Calculated properties

1. hydroxylated monoclinic HfO2(-111), with 2.3 terminal OH and 2.3 bridging OH per nm², then modified (OH replaced by Br: 3.1 per nm²), recoil ejection of Br from the surface, kick along the outward normal to the Br atom, which has 2 Br-Hf bonds to the surface and lies 0.29 Å below the highest atom, 1.31 nm² cell at 0 K, one trajectory after a recoil of 6.028 eV: r2SCAN molecular dynamics height of the Br atom above its initial position at 14.8 fs 0.55 Å, height of the Br atom above its initial position at 28.3 fs 1.01 Å, height of the Br atom above its initial position at 44.8 fs 1.52 Å, height of the Br atom above its initial position at 62.8 fs 2.01 Å, height of the Br atom above its initial position at 83.8 fs 2.52 Å, height of the Br atom above its initial position at 106.3 fs 3.01 Å